Calculated properties

scheelite-type NaSmW2O8 [No. 82], (114) slab
functional: r2SCAN+rVV10
surface formation energy: 0.93 J m-2

PdBi [No. 194], (10-11) slab
functional: r2SCAN
surface formation energy: 0.77 J m-2

GaAl3Sb4 [P-43m], (110) surface
functional: r2SCAN+rVV10
surface formation energy: 0.75 J m-2

BaNi9P5 [No. 194], (10-12) slab, without spin polarization
functional: r2SCAN
surface formation energy: 1.40 J m-2